| Compound | Space group | System | Method | Remark | Result |
|---|---|---|---|---|---|
| an extra Ir atom in amorphous TiSi2O6 | - | Fermi level at mid-gap | HSE06 on r2SCAN geometries | not checked against measurements; a learned potential made the glass | stable charge state q 1 e |
| Ge | Fd-3m | Cu on Ge's site at the 90° Shockley partial, Burgers vector 1/6⟨112⟩, line along ⟨110⟩, glide plane (111), core structure: glide set, with the single-period reconstruction, one defect per 16.1 Å of line | HSE06 on r2SCAN geometries | not checked against measurements; an electronic state is unsure | lowest-formation-energy charge state in the dislocation core, E_F at midgap -1 e; stable q (bulk site, E_F − E_V = E_g/2) -2 e; charge transition level ε(+1/0) in the bulk, relative to the VBM 0.02 eV; charge transition level ε(0/-1) in the bulk, relative to the VBM 0.10 eV; charge transition level ε(-1/-2) in the bulk, relative to the VBM 0.36 eV; charge transition level ε(-2/-3) in the bulk, relative to the VBM 0.55 eV |